Computed values

Formula; Symmetry; System; Functional; Remark; Result; measured
cubic LaNiBi intermetallic; F-43m; (110) slab, d_slab = 4.7 Å; HSE06+BSE; doubtful; "E_B of the lowest-lying direct exciton 0.399 eV; energy of the lowest optically active exciton 0.622 eV"; -
monoclinic aluminum indium vanadium oxide (AlInV₂O₈); C2/m; -; G0W0+BSE; -; "E_B of the lowest-lying direct exciton 1.343 eV; energy of the lowest optically active exciton 4.627 eV; refractive index at 589 nm including excitonic effects 2.009"; -
ZrMo2O8; C2/m; -; G0W0+BSE; -; "E_B of the lowest-lying direct exciton 0.863 eV; energy of the lowest optically active exciton 3.875 eV; power reflection coefficient at 589 nm 12.75 %; refractive index at a wavelength of 589 nm 2.111"; -
SrI2; R-3m; sheet, 1 layer; G0W0+BSE; -; "E_B of the lowest-lying direct exciton 1.645 eV; energy of the lowest optically active exciton 5.899 eV"; -
monoclinic SnTl₂F₂Cl₄; C2/m; -; HSE06+BSE; -; "E_B of the lowest-lying direct exciton 1.028 eV; energy of the lowest optically active exciton 3.733 eV; refractive index at 589 nm including excitonic effects 2.068"; -
orthorhombic scandium vanadate; Cmcm; -; HSE06+BSE; -; "E_B of the lowest-lying direct exciton 0.963 eV; energy of the lowest optically active exciton 3.900 eV; strong-absorption edge at α = 10 × 10⁴ cm⁻¹ 3.814 eV; power reflection coefficient at 589 nm 13.73 %; refractive index at a wavelength of 589 nm 2.177"; -
orthorhombic mercury sulfide; Pmn2₁; (100) slab, d_slab = 3.8 Å; HSE06+BSE; -; "E_B of the lowest-lying direct exciton 0.902 eV; energy of the lowest optically active exciton 0.897 eV"; -
trigonal silver hafnium chloride (Ag₂HfCl₆); P-31m; freestanding sheet, 1 monolayer; HSE06+BSE; -; "E_B of the lowest-lying direct exciton 1.896 eV; energy of the lowest optically active exciton 2.559 eV"; -
orthorhombic ScLaO₂S; Cmcm; -; HSE06+BSE; doubtful; "E_B of the lowest-lying direct exciton 0.409 eV; energy of the lowest optically active exciton 3.224 eV; refractive index at 589 nm including excitonic effects 2.536"; -
trigonal barium antimonate; P-31m; -; HSE06+BSE; -; "E_B of the lowest-lying direct exciton 0.693 eV; refractive index at 589 nm including excitonic effects 1.941"; -
ZrOTe; P4/nmm; sheet, 1 layer; HSE06+BSE; -; E_B of the lowest-lying direct exciton 0.410 eV; -
monoclinic AlLiSiGeO₆; P2; -; G0W0+BSE; -; "E_B of the lowest-lying direct exciton 1.301 eV; energy of the lowest optically active exciton 6.248 eV; refractive index at 589 nm including excitonic effects 1.568"; -
tetragonal lutetium niobate; I4₁/amd; -; HSE06+BSE; doubtful; "E_B of the lowest-lying direct exciton 0.730 eV; energy of the lowest optically active exciton 5.245 eV"; -
orthorhombic potassium silver hydride (K₃AgH₄); Imm2; -; HSE06+BSE; -; "E_B of the lowest-lying direct exciton 0.768 eV; energy of the lowest optically active exciton 2.420 eV"; -
orthorhombic magnesium zinc oxide (Mg₂ZnO₃); Cmmm; (010) slab, d_slab = 6.4 Å; HSE06+BSE; -; "E_B of the lowest-lying direct exciton 1.075 eV; energy of the lowest optically active exciton 3.274 eV"; -
trigonal arsenic; P-3m1; freestanding sheet, 1 monolayer; HSE06+BSE; -; "E_B of the lowest-lying direct exciton 0.569 eV; energy of the lowest optically active exciton 2.163 eV"; -
orthorhombic zirconia; Pbcn; -; HSE06+BSE; -; "E_B of the lowest-lying direct exciton 0.611 eV; energy of the lowest optically active exciton 5.368 eV; refractive index at 589 nm including excitonic effects 2.185"; ZrO2 (phase not stated): refractive index = 2.19 (average index)
trigonal barium tantalum oxide (Ba₅Ta₄O₁₅); P-3m1; -; HSE06+BSE; -; "E_B of the lowest-lying direct exciton 0.555 eV; refractive index at 589 nm including excitonic effects 2.218"; -
palmierite-type strontium orthovanadate; -; -; HSE06+BSE; -; "E_B of the lowest-lying direct exciton 1.978 eV; energy of the lowest optically active exciton 3.641 eV; refractive index at 589 nm including excitonic effects 1.974"; -
cubic sodium palladium hydride (Na₂PdH₆); Fm-3m; (111) slab, d_slab = 8.3 Å; HSE06+BSE; -; E_B of the lowest-lying direct exciton 1.383 eV; -
hexagonal tin zinc sulfide (SnZnS₂); P6₃mc; freestanding sheet, 1 monolayer; HSE06+BSE; -; E_B of the lowest-lying direct exciton 0.517 eV; -
NaLiCaBr4; Cm; -; HSE06+BSE; -; "E_B of the lowest-lying direct exciton 0.863 eV; energy of the lowest optically active exciton 5.015 eV; refractive index at 589 nm including excitonic effects 1.920"; -
tetragonal CaMgTe₂Mo₂O₁₂; P-4; -; HSE06+BSE; -; "E_B of the lowest-lying direct exciton 0.758 eV; energy of the lowest optically active exciton 3.496 eV; strong-absorption edge at α = 10 × 10⁴ cm⁻¹ 3.373 eV; power reflection coefficient at 589 nm 15.82 %; refractive index at a wavelength of 589 nm 2.321"; -
orthorhombic thallium fluoride; Pmmn; (010) slab, d_slab = 4.4 Å; HSE06+BSE; -; "E_B of the lowest-lying direct exciton 2.422 eV; energy of the lowest optically active exciton 2.942 eV"; -